Simulation summary

r2SCAN run on YHf2B6 (space group P6/mmm, hexagonal) finished: elastic constant (C11) = 537 GPa, elastic constant (C12) = 49.2 GPa, elastic constant (C13) = 106 GPa, elastic constant (C33) = 418 GPa, elastic constant (C44) = 232 GPa
r2SCAN run on TiCuSn (space group P63/mmc) finished: reflectance (450 nm) = 45 %, reflectance (550 nm) = 41 %, reflectance (633 nm) = 44 %, reflectance (650 nm) = 44 %
r2SCAN run on BaCu2V2O8 (space group I-42d) finished: elastic constant (C11) = 102 GPa, elastic constant (C12) = 36.6 GPa, elastic constant (C13) = 46.1 GPa, elastic constant (C33) = 145 GPa, elastic constant (C44) = 48.5 GPa, elastic constant (C66) = 28.9 GPa
r²SCAN+rVV10 run on C24H20AsI (space group I-4, tetragonal) finished: distance to the next valence band = 0.00 eV
r2SCAN run on Au5GaSn (space group P4/mmm, tetragonal) finished: states at the Fermi level = 0.35 per eV per atom
r2SCAN run on CuPt-ordered Ga2AsP finished: field gradient Vzz (As) = 1.59 ×10²¹ V/m², field gradient's asymmetry (As) = 0.00, quadrupole coupling size (As) = 11.9 MHz, highest NQR line (As) = 5.97 MHz, field gradient Vzz (P) = -0.65 ×10²¹ V/m², field gradient's asymmetry (P) = 0.00
r²SCAN+U run on LiMn2F6 (space group C2, monoclinic) finished: Curie temperature = 27 K, mean field temperature = 69 K, Curie Weiss temperature = 67 K, magnon bandwidth = 16 meV, spin wave stiffness = 5.6 meV Å², exchange stiffness = 0.19 pJ/m
r2SCAN run on HfNi9Si2 (space group P4/mmm, tetragonal) finished: unscreened plasma energy of free electrons = 2.25 eV, lowest plasmon = 18.83 eV, plasmonic quality −ε1/ε2 at 633 nm = 0.33, sunlight absorbed by an opaque piece = 39 %, daylight through a 10 nm film = 19 %, width of hyperbolic range = 0.00 eV
r²SCAN+rVV10 run on BaLaCuTe3 (space group Cmcm, orthorhombic) finished: elastic constant (C44) = 1.7 GPa, elastic constant (C55) = 22.6 GPa, elastic constant (C66) = 31.7 GPa
r²SCAN+rVV10 run on Zr2VTe6 (space group C2/m, monoclinic) finished: formation energy = -0.83 eV per atom
r2SCAN run on Nb2AlB6 (space group P6/mmm, hexagonal) finished: permittivity at 633 nm (ε1) = 1.5, permittivity at 633 nm (ε2) = 24
r2SCAN run on Zr2CoGa3 (space group P63/mmc) finished: absorption of a small sphere in water (400 to 700 nm) = 12 μm²/μm³, absorption of a small sphere in water (700 to 1350 nm) = 5.0 μm²/μm³
r2SCAN run on MoFeGe (space group F-43m, cubic), 57Fe Mössbauer spectrum finished: isomer shift against α-iron (Fe) = -0.22 mm/s, quadrupole splitting (Fe) = 0.00 mm/s
r2SCAN run on Ti2FeCoPt2Al2 (space group P-4m2, tetragonal) finished: mean Bader basin volume (Ti) = 9.2 Å³, mean Bader basin volume (Fe) = 14.7 Å³, mean Bader basin volume (Co) = 14.8 Å³, mean Bader basin volume (Pt) = 25.6 Å³, mean Bader basin volume (Al) = 6.3 Å³
r²SCAN+rVV10 run on LaSn3S6 (space group P21/m, monoclinic) finished: field gradient Vzz (La) = 5.35 ×10²¹ V/m², field gradient's asymmetry (La) = 0.45, quadrupole coupling size (La) = 26.6 MHz, highest NQR line (La) = 5.59 MHz
r²SCAN+U shifted to the HSE06 gap run on MgV4O8 (space group Cm) finished: refractive index at 589 nm (along c) = 2.85, refractive index at 589 nm (along b) = 3.27, refractive index at 589 nm (perpendicular to the bc plane) = 3.79
r2SCAN run on ScZn4Ga2 (space group Cmmm, orthorhombic) finished: states at the Fermi level per eV per atom of its element (Sc 3d) = 0.76, states at the Fermi level per eV per atom of its element (Zn 3d) = 0.010, states at the Fermi level per eV per atom of its element (Ga 4s) = 0.061, states at the Fermi level per eV per atom of its element (Ga 4p) = 0.27
r²SCAN+U shifted to the HSE06 gap run on MnTe2O5 (space group Pbcn, orthorhombic) finished: onset of direct absorption at 1 per μm = 3.21 eV, computed onset above band gap = 0.20 eV, onset of direct absorption at 10 per μm = 4.39 eV, direct absorption at 589 nm = 0.00 per μm, efficiency of an ideal solar cell 0.5 μm thick by direct absorption = 2.5 %
r²SCAN+U run on CdRhPuO6 (space group P-31c, trigonal) finished: volume = 12.9 Å³ per atom
HSE06 run on RbTcO2F4 (space group P-421m, tetragonal) finished: computed band gap = 4.23 eV
r²SCAN+U run on Sr16Ti12O39 (space group P1, triclinic) finished: shear modulus = 87.0 GPa, Young's modulus = 218 GPa, Poisson ratio = 0.25, density = 4.99 g/cm³, hydrostatic bulk modulus = 148 GPa, universal anisotropy index = 0.05
r²SCAN+U run on Ba3Cr2PuO9 (space group P-3m1, trigonal) finished: formation energy = -2.89 eV per atom
r2SCAN run on MgPd7Si2 (space group I4/mmm, tetragonal) finished: plasma frequency = 4.21 eV, rms Fermi velocity = 6.71 ×10⁵ m/s, resistivity times mean free path = 19.5 ×10⁻¹⁶ Ω m², lowest plasma frequency = 4.19 eV, highest plasma frequency = 4.26 eV, resistivity times mean free path along best axis = 18.1 ×10⁻¹⁶ Ω m²
r2SCAN run on Rh3PdGe4 (space group Pm, monoclinic) finished: elastic constant (C44) = 80.3 GPa, elastic constant (C55) = 93.5 GPa, elastic constant (C66) = 90.0 GPa, elastic constant (C15) = 0.2 GPa, elastic constant (C25) = -0.2 GPa, elastic constant (C35) = 3.9 GPa
r²SCAN+U run on Rb4Y3PuO8 (space group R-3m, rhombohedral) finished: other spins edge below the valence band top = 2.72 eV, other spins edge above the conduction band bottom = 0.22 eV
r2SCAN run on Li3Ni2H7 (space group I4/mmm, tetragonal) finished: mean Bader basin volume (Li) = 3.5 Å³, mean Bader basin volume (Ni) = 12.1 Å³, mean Bader basin volume (H) = 7.3 Å³
r2SCAN run on Ca2Pt3GaAl4 (space group P-4m2, tetragonal) finished: plasma frequency = 5.12 eV, rms Fermi velocity = 6.51 ×10⁵ m/s, resistivity times mean free path = 12.6 ×10⁻¹⁶ Ω m², lowest plasma frequency = 3.42 eV, highest plasma frequency = 5.78 eV, resistivity times mean free path along best axis = 9.92 ×10⁻¹⁶ Ω m²
r2SCAN run on MnTa4S8 (space group P63/mmc, hexagonal) finished: elastic constant (C11) = 215 GPa, elastic constant (C12) = 59.2 GPa, elastic constant (C13) = 21.4 GPa, elastic constant (C33) = 86.3 GPa, elastic constant (C44) = 33.0 GPa
r2SCAN run on Ba2Cu2O3 (space group C2/m, monoclinic) finished: distance to the next valence band = 0.00 eV
r2SCAN run on Zr2IrZn6 (space group P-3m1, trigonal) finished: permittivity at 633 nm (ε1) = -0.24, permittivity at 633 nm (ε2) = 19
r2SCAN run on SrPt4Ag (space group F-43m, cubic) finished: shear modulus = 59.0 GPa, Young's modulus = 157 GPa, Poisson ratio = 0.33, density = 14.6 g/cm³, hydrostatic bulk modulus = 153 GPa, universal anisotropy index = 0.16
r²SCAN+rVV10 run on C20H10Br2N2 (space group C2/c, monoclinic) finished: hole mass (at 2° from the normal to the ab plane) = 1.5 m_e, hole mass (at 2° from a) = 3.5 m_e